First-principles data

Q: What does HSE06 on r2SCAN geometries give for an O atom (bonded to 1 Ga and 2 Zn; 2.68 Å from the defect) at interstitial H (charge -1; as a hydroxyl; nearest metals Zn at 2.4 Å, Zn at 2.4 Å, Zn at 2.5 Å, Ga at 2.6 Å and Zn at 2.8 Å) in a-GaZnO (Ga:Zn = 1:5) (remark: such values missed their lab check; a learned potential made the glass; metals trap two of the electrons, and in HSE06 such forms are almost never as stable as charge +1)?
A: The ¹⁷O C_Q is 4.29 MHz.